At the HSE06 hybrid DFT level, a 2D slab of YCl shows a work function of 4.6 eV.
According to r2SCAN meta-GGA, a (110) film of PdNi (about 9 Å thick ({100} on the underlying cubic axes)) has a work function of 4.9 eV.